First-principles data

When the deposition of NbSi2(s) from NbCl5(g) and 13/8 Si2H6(g), releasing 5/4 SiCl4(g) and 39/8 H2(g) is calculated with ωB97M(2) with measured sublimation enthalpies and rev-vdW-DF2's formation energy of the solid (remark: the same calculation in ωB97M-V missed its lab check), the reaction enthalpy at 298 K is -3.71 eV.
We ran r²SCAN + spin-orbit coupling + Boltzmann transport with a constant mean free path on delta′-NbN (r2SCAN-relaxed structure) (remark: the same calculation in r2SCAN missed its lab check) and found that its apparent carrier density from the size of the mean Hall coefficient at 295 K is 1.29 ×10²² cm⁻³ and its Hall mobility at 295 K per nm of mean free path is 1.93 cm²/(V s).